DFT results

| Compound | Symmetry | Functional | Computed band gap [eV] |
|---|---|---|---|
| ThIrTe | Imm2, #44 | DFT-r2SCAN | 0.00 |
| Au2InPb2Bi | P-4m2, #115 | DFT-r2SCAN | 0.00 |
| Mg6SbAsN2 | P4/mmm | DFT-HSE06 | 1.81 |
| CdIBr | Pmc21, #26 | HSE06+D3 | 3.40 |
| BiSF | P4/nmm, #129 | G0W0 with spin-orbit coupling | 1.97 |
| LiCdSb | Pnma | DFT-HSE06 | 0.48 |
| Cs3Rb(O2)2 | C2 | DD-r2SCANH with spin-orbit coupling | 5.09 |
| SrMgGa3 | I-4m2 | DFT-r2SCAN | 0.00 |
| Hg3ZrTe2Br6 | P21/c | DFT-HSE06 | 2.99 |
| Be3WN4 | P63mc, #186 | DD-r2SCANH with spin-orbit coupling | 4.74 |
| SrBiI | P4/nmm, #129 | rev-vdW-DF2 | 0.00 |
| CsAgTe | P63/mmc, #194 | DFT-HSE06 | 1.47 |